First-principles data

With LAK, we obtain for ordered Sn0.25Si0.75 [P-4m2] (remark: doubtful: it includes the strain energy of another functional's geometry) an energy of mixing from Sn and Si in the Fd-3m structure of 159.1 meV/atom.